Simulation summary

- CdI2-type HfS2, +1.5% (0001) biaxial strain: rev-vdW-DF2 lowest ω_opt(Γ) (< 0 if imaginary) 149.4 1/cm
- Al2Ga2P2AsSb (Pmm2, No. 25): hybrid DFT (HSE06) lowest ω_opt(Γ) (< 0 if imaginary) 74.65 1/cm
- Ir2NiCoAl4 (Cmmm, No. 65): DFT-PBEsol lowest ω_opt(Γ) (< 0 if imaginary) 119.0 1/cm, electron-phonon coupling strength λ 0.204, mean free path le of conduction electrons at 300 K 20.31 nm
- Cl (Cmce, No. 64): r²SCAN+D3(BJ) lowest ω_opt(Γ) (< 0 if imaginary) 45.89 1/cm
- HfSe (P-6m2, No. 187): PET-OMat-S (machine-learned potential) lowest ω_opt(Γ) (< 0 if imaginary) 209.0 1/cm
- HfZr3F8 (R3m, No. 160): HSE06+D3 lowest ω_opt(Γ) (< 0 if imaginary) 141.7 1/cm
- CdBi2HfO6 (R3, No. 146), at the lattice parameters of MgBi2HfO6: DFT-PBEsol lowest ω_opt(Γ) (< 0 if imaginary) 99.79 1/cm, mean high-frequency relative permittivity 6.204, directionally averaged long-wavelength refractive index 2.491, ne − no -0.107
- CdZrIrNi (F-43m): DFT (r2SCAN) lowest ω_opt(Γ) (< 0 if imaginary) 124.3 1/cm
- PbSn2Se3 (Immm, No. 71): DFT (r2SCAN) lowest ω_opt(Γ) (< 0 if imaginary) -58.72 1/cm
- Si2CN4 (Aea2, No. 41), -1.2% uniaxial strain parallel to [100]: DFT-PBEsol lowest ω_opt(Γ) (< 0 if imaginary) 93.49 1/cm
- Ga3Al2As3P2 (Cm, No. 8): DFT-PBEsol lowest ω_opt(Γ) (< 0 if imaginary) 68.56 1/cm
- TaMoPt2 (Cmmm): PET-OMAD-S (machine-learned potential) lowest ω_opt(Γ) (< 0 if imaginary) 78.40 1/cm
- Cu2ZnSiSSe3 (Cm, No. 8), +0.8% (001) biaxial strain: DFT-PBEsol lowest ω_opt(Γ) (< 0 if imaginary) 64.15 1/cm
- Pb2Hg4Se3S3 (P1, No. 1): DFT-PBEsol (remark: doubtful: it relaxed to a cell whose proportions differ from the given one's by over 8%) lowest ω_opt(Γ) (< 0 if imaginary) 16.68 1/cm
- CrNi3Zn2 (P4/mmm, No. 123): PET-OMat-S (machine-learned potential) lowest ω_opt(Γ) (< 0 if imaginary) 100.5 1/cm
- 1T-TaSe2 (P-3m1, No. 164), uniaxial strain ∥ [1-100]: +2%, transverse dimensions constant: r²SCAN+D3(BJ) lowest ω_opt(Γ) (< 0 if imaginary) 150.4 1/cm
- W5Mo4 (I4/mmm, No. 139), external pressure of 10 GPa: DFT (r2SCAN) lowest ω_opt(Γ) (< 0 if imaginary) 125.9 1/cm
- Hf4CuGeC2 (P-6m2, No. 187): PET-OMAD-S (machine-learned potential) lowest ω_opt(Γ) (< 0 if imaginary) 46.14 1/cm
- InVO4 (Cmcm), +0.75% biaxial strain in the (100) plane: DFT (r2SCAN) lowest ω_opt(Γ) (< 0 if imaginary) 108.5 1/cm, mean high-frequency relative permittivity 3.849, directionally averaged long-wavelength refractive index 1.962
- NaTaO2 (P6_3/mmc, No. 194): DFT (r2SCAN) lowest ω_opt(Γ) (< 0 if imaginary) 60.19 1/cm, mean high-frequency relative permittivity 6.992, directionally averaged long-wavelength refractive index 2.644
- V3Ni2 (I4/mmm, No. 139), -1% uniaxial strain parallel to [001]: MEAM (force field) lowest ω_opt(Γ) (< 0 if imaginary) 90.42 1/cm
- MoO3-II (P21/m), +4.5% biaxial strain in the (001) plane, other dimensions held: r²SCAN+rVV10 lowest ω_opt(Γ) (< 0 if imaginary) 97.86 1/cm
- V4Cr (R-3m, No. 166), +2.25% [11-20]/[0001] shear strain: DFT-PBEsol lowest ω_opt(Γ) (< 0 if imaginary) 215.6 1/cm
- LiYI4 (C2/m, No. 12): PET-MAD-S 1.6+D3(BJ) (machine-learned potential) lowest ω_opt(Γ) (< 0 if imaginary) 48.03 1/cm